Computed values

Crystal & Case & Method & Remark & Huang–Rhys factor S for relaxation in charge state +1 from the geometry of charge state 0 & Effective phonon energy ħΩ in charge state +1, along the +1/0 configuration coordinate [meV] & Effective phonon energy ħΩ in charge state 0, along the +1/0 configuration coordinate [meV] & Luminescence band width at 0 K for capture of a hole by the defect with charge 0 [eV] \\
\hline
alpha-quartz silicon(IV) oxide & pair made of a H interstitial defect and Ge on the Si site, total magnetization (μB): 0 for q = +1, 1 for q = 0 & r²SCAN & it has rearranged away from the named sites; one charge is never the lowest (negative U); one vibration describes it poorly; such values missed their lab check & 80 & 35 & 29 & 0.56 \\